DFT results

compound & space group & system & theory & remark & substitution energy E_sub [eV] \\
\hline
NaAlPb₂O₆ & R3 & Li_Na, 1/4 substitution & SCAN+rVV10 & doubtful: it includes the strain energy of another functional's geometry & -0.53 \\
YTa₂N₄ & Cmcm & As_N (next to 3 Ta and 2 Y), 1/24 substitution & OFR2 & doubtful: it includes the strain energy of another functional's geometry & 4.90 \\
In2GaAsSb2 & I-4m2 & Pb substituting for In, 1 in 10 & r²SCAN+SOC & doubtful: it includes the strain energy of another functional's geometry & 1.10 \\
Mg₆LaIn₂ & P4/mmm & Cd_In, 1/8 substitution & DFT (PBEsol) & - & 0.23 \\
ScInF₄ & P-1 & Ga_Sc, 1/6 substitution & DFT (r2SCAN) & - & 5.37 \\
MgCu₂SnSe₄ & I-4 & Bi_Sn, 1/4 substitution & DFT (PBEsol) & - & 0.88 \\
Sn5Ge7 & P3 & In substituting for Sn (next to 1 Ge and 3 Sn), 1 in 15 & DFT (r2SCAN) & - & 0.20 \\
InRhF6 & R-3 & Mn substituting for Rh, 1 in 4 & WC & doubtful: it includes the strain energy of another functional's geometry & -3.29 \\
BC8 elemental silicon & - & Nb_Si, 1/64 substitution & DFT (PBEsol) & - & 1.33 \\
NbWS₂Se₂ & P3m1 & I_Se (site 3 of 4), 1/16 substitution & rVV10 & - & -0.06 \\
Rb2TiF5 & P4/mmm & Sn substituting for Ti, 1 in 4 & DFT (PBEsol) & - & 3.62 \\
L10 manganese aluminum & - & Pd_Al, 1/16 substitution & r²SCAN+rVV10 & - & 0.00 \\
CsTlBr2 & R-3m & S substituting for Br, 1 in 14 & SCAN+rVV10 & doubtful: it includes the strain energy of another functional's geometry & 2.84 \\
D019 Ti₃Sn & - & Li_Sn, 1/6 substitution & DFT (r2SCAN) & - & 2.50 \\
Ca4Bi2O & I4/mmm & Cl substituting for O, 1 in 5 & hybrid DFT (HSE06) & doubtful: it includes the strain energy of another functional's geometry & 3.48 \\
Sc₂SbTe & P4/mmm & P_Te, 1/8 substitution & DFT (PBEsol) & - & -0.87 \\